gas-phase reaction Hf(hmds)(OMe)3 → Hf(OMe)3 + hmds, hmds: bis(trimethylsilyl)amido by a collision-limit estimate on r2SCAN-D4//PBE0-D3(BJ) (remark: not checked against measurements) -> log10 of the upper limit to the high-pressure-limit rate constant (s⁻¹) at 200 °C -27.4, log10 of the upper limit to the high-pressure-limit rate constant (s⁻¹) at 300 °C -18.9, log10 of the upper limit to the high-pressure-limit rate constant (s⁻¹) at 400 °C -12.9
the gas-phase reaction GaMe2(iPr) → GaMe2 + iPr by a collision-limit estimate on r2SCAN-D4//PBE0-D3(BJ) (remark: not checked against measurements) -> log10 of the upper limit to the high-pressure-limit rate constant (s⁻¹) at 400 °C 0.1